DFT results

Formula & Space group & Functional & Magnetisation with spins free to turn [T] & Lead of the lowest order, collinear or not, over parallel spins [meV per magnetic atom] \\
\hline
VPt$_{3}$ & P6$_{3}$/mmc, no. 194 & DFT (r2SCAN) & 0.00 & 20 \\